First-principles data

r2SCAN-D4//ωB97X-D3(BJ) predicts that gas-phase Cu(dmap)2 + OH ⟶ Cu(CH3N(CH2)CH2CH(CH3)O)(dmap) + H2O (dmap: 1-dimethylamino-2-propoxide) (remark: the same calculation in ωB97M-V missed its lab check on transition metals' reaction enthalpies) has a molar reaction enthalpy ΔrH at T = 298 K of -205.3 kJ mol⁻¹.
ωB97X-D3(BJ) predicts that the reactant complex of the gas-phase ligand exchange Ir(Me-amd)(CO)2 + AlCl3 → IrCl(CO)2 + Al(Me-amd)Cl2 (singlet; Me-amd: N,N'-dimethylacetamidinate) has a d(Ir–N) for the bond broken by the reaction of 2.09 Å, an Ir-N Mayer bond order (bond broken by the reaction) of 0.89, a d(Al–Cl) for the bond broken by the reaction of 2.12 Å, an Al-Cl Mayer bond order (bond broken by the reaction) of 1.10, a d(Ir–Cl) for the bond formed by the reaction of 3.50 Å and a bond order (Mayer) of the Ir–Cl bond formed on going from reactants to products of 0.05.
r²SCAN gives an O atom (bonded to 3 Ga; 3.33 Å from the defect) at an O vacancy (charge +2; the missing O was bonded to 2 Ga and 1 Zn; nearest metals Ga at 1.9 Å, Ga at 2.1 Å, Zn at 2.5 Å, Ga at 3.4 Å and Ga at 3.5 Å) in amorphous Ga-Zn oxide (Ga:Zn = 2:1) (remark: not checked against measurements; a learned potential made the glass; without the cell's charged background, about 0.2 eV higher per unit of positive charge; with the core hole its sign may differ) an initial-state O 1s binding energy relative to the average for oxygen in the defect-free film of 0.08 eV and a ΔEB(O 1s, initial state) with respect to the same site in the defect-free cell of -0.33 eV.
r2SCAN with a full core hole predicts that an O atom (neighbours Zn at 1.92 Å (which has 4 O), Zn at 2.13 Å (5 O), In at 2.19 Å (6 O), In at 2.24 Å (5 O)) in In-Zn-O in the amorphous phase (In:Zn at. ratio 1:2) (non-defective cell, melt-quench realization 4, spectrum broadened by 1 eV, photon energies calibrated using the experimental ZnO peak) (remark: such values missed their lab check; a learned potential made the glass) has an onset energy of the oxygen K-edge NEXAFS spectrum at the 0.25 Mb level of 531.70 eV, an O K-edge absorption centroid position in the 528–548 eV window of 538.42 eV, an energy position of peak 1 of 4 in the O K-edge X-ray absorption near-edge structure of 534.5 eV, an energy of the 2nd of 4 peaks in the O K-edge XANES of 538.7 eV, an oxygen K-edge NEXAFS peak position (3rd peak out of 4) of 541.0 eV and an O K-edge XAS peak position (4th of 4 peaks) of 547.3 eV.
ωB97X-D3(BJ) predicts that the gas-phase abstraction Ni(tmeda)Cl2 + NH2 → Ni(CH3N(CH3)CH2CHN(CH3)CH3)Cl2 + NH3 (tmeda: tetramethylethylenediamine) (remark: spin-contaminated) has a Hirshfeld stockholder charge on the first product's nickel atom of 0.19 e.
r²SCAN gives a Zn atom (bonded to 3 O; to 4 O without the defect; 1.63 Å from the defect) at an O vacancy (charge 0; the missing O was bonded to 1 In, 1 Ga and 2 Zn; nearest metals Ga at 1.4 Å, Zn at 1.6 Å, Zn at 1.7 Å, In at 2.7 Å and Zn at 3.3 Å) in amorphous phase of In-Ga-Zn-O with 5:1:6 cation stoichiometry (remark: such values missed their lab check; a learned potential made the glass) a ⁶⁷Zn quadrupole coupling constant (C_Q) of 17.6 MHz and a quadrupole asymmetry parameter η of 0.49.
LAK on r2SCAN geometries gives a Zn atom (bonded to 4 O; 3.93 Å from the defect) at an O vacancy (charge 0; the missing O was bonded to 2 In and 2 Ga; nearest metals In at 1.9 Å, Ga at 2.1 Å, Ga at 2.2 Å, In at 2.4 Å and Zn at 2.9 Å) in amorphous phase of In-Ga-Zn-O with 2:1:2 cation stoichiometry (remark: such values missed their lab check; a learned potential made the glass; it may ionize in a larger cell; the sign means little, as η is near 1) a ⁶⁷Zn quadrupole coupling constant (C_Q) of 22.3 MHz.
HSE06 on r2SCAN geometries gives an O atom (bonded to 3 Ga; 2.65 Å from the defect) at an O vacancy with one H 2.6 Å away (charge -1; as H on metal; the missing O was bonded to 4 Ga; the metals nearest to the vacant site are Ga at 1.5 Å, Ga at 1.8 Å, Ga at 2.3 Å, Ga at 2.3 Å and Ga at 3.3 Å) in amorphous Ga2O3 (remark: such values missed their lab check; a learned potential made the glass; metals trap two of the electrons) a ¹⁷O C_Q of -4.00 MHz.
r2SCAN+rVV10 predicts that the etch step (*Ge)2GeI2 + I(g) → (*Ge)GeI3 + *Ge• (I• breaking the Ge-Ge back bond; once the site has reacted with 1 HI) on Ge(111) with every top Ge atom bearing a single H (in-plane supercell area: 1.25 nm2) (remark: without the halogen atom's spin-orbit coupling) has a ΔZPE of adsorption before reaction of 0.01 eV.
PBE0-D3(BJ)//ωB97X-D3(BJ) gives gaseous CrO(NH2)(OH)Cl2 (remark: spin-contaminated; hybrids probably favor this open-shell state too much) an ET − ES of -1.2 kJ mol⁻¹.
PBEsol predicts that Mg diffusion along the coincidence interface of Cu(001) with TiN(001) (periodic interface cell with 13:9 surface cells, 33.7° between the lattices, TiN strain 1.5% × 1.5%) (remark: the same calculation in r2SCAN missed its lab check; an idealized interface) has a ΔE_sub of Mg relative to the most stable Mg state there of 0.00 eV, an energy of substitutional Mg paired with an Cu-site vacancy, relative to the lowest-energy Mg state there of 0.24 eV and a relative stability of the Mg interstitial/interstitialcy (energy above the lowest-energy Mg state there) of 0.30 eV.
HSE06 predicts that Y on Hf's site next to interstitial H in HfSiO4 (I41/amd) (charge +1, spin 1/2, about C1 symmetry, nucleus: O with 1 Si at 1.68 Å, 1 Hf at 2.18 Å and 1 Y at 2.63 Å, with the most spin) has a ¹⁷O A-tensor eigenvalue of smallest magnitude of 37.9 MHz, a ¹⁷O principal hyperfine coupling constant (middle by magnitude) of 38.7 MHz, a ¹⁷O A-tensor eigenvalue of largest magnitude of -240 MHz and a core correction A1c to the ¹⁷O Fermi-contact hyperfine coupling of 78.0 MHz.
harmonic transition-state theory on rev-vdW-DF2 gives Al(C2H5)2I(ads) → Al(C2H5)2(ads) + I(ads) on Al/Cu-terminated θ-CuAl2(101) (remark: this method missed its lab check on barriers; a bond is so stretched that an adsorbate may be little more than its pieces; no saddle was found on the path) a log10 of the forward rate constant in s⁻¹ at 200 °C of 11.9, a log10 of the forward rate constant in s⁻¹ at 300 °C of 12.2 and a log10 of the forward rate constant in s⁻¹ at 400 °C of 12.4.
RPBE//r2SCAN+rVV10 gives the etch step (*Ge)GeH3 + *Ge-H → *Ge + *Ge + GeH4(g) (GeH4 leaving, with a neighbour's H; once the site has reacted with 2 H2) on hydrogen-passivated Si0.5Ge0.5(100)-2×1 surface with a single H bonded to every dimer atom (lateral cell size: 1.22 nm²) (remark: r2SCAN+rVV10 missed its lab check on desorption; may include the relief of strain in an etched pit; one random arrangement of the alloy) an energy change on reaction to the separated products of 0.37 eV and a desorption energy of the gas-phase product of -0.19 eV.
optB88-vdW//rev-vdW-DF2 gives adsorbed Al atom on Al-precovered Ru(0001), precoverage 13.2 × 10¹⁴ cm⁻² (periodic surface cell of 1.59 square nanometres) (remark: the same calculation in rev-vdW-DF2 missed its lab check on clean surfaces; the surface itself rearranges; the search may have missed a lower arrangement of the layer; the clean surface's cell may differ in width) a weakening of adsorption relative to the clean surface (positive if weaker) of 0.31 eV.
HSE06 on r2SCAN geometries gives an In atom (bonded to 5 O; 3.71 Å from the defect) at an O vacancy (charge +2; the missing O was bonded to 1 In and 3 Zn; nearest metals Zn at 2.2 Å, Zn at 2.2 Å, In at 2.6 Å, Zn at 2.6 Å and Zn at 3.5 Å) in In-Zn-O in the amorphous phase (In:Zn at. ratio 1:3) (remark: such values missed their lab check, which had only other elements; a learned potential made the glass) a ¹¹⁵In nuclear quadrupole coupling constant (C_Q) of 172 MHz.